Calculated properties

Task: estimate the PBEsol, with HSE06's band energies result for Sr3Ga2As4 (space group C2/c, No. 15) (carriers: electrons).
Answer: abs(S) at n_e = 10¹⁸ cm⁻³ (same model) 390 uV/K and DOS effective mass m*_d of electrons with HSE06 band energies 0.60 m₀

Task: estimate the r2SCAN result for Cu2ZnSiTeS3 (space group Cm).
Answer: lattice contribution to the thermal conductivity at 300 K, maximized over direction (Boltzmann equation, r2SCAN functional) 6.56 W/(m·K)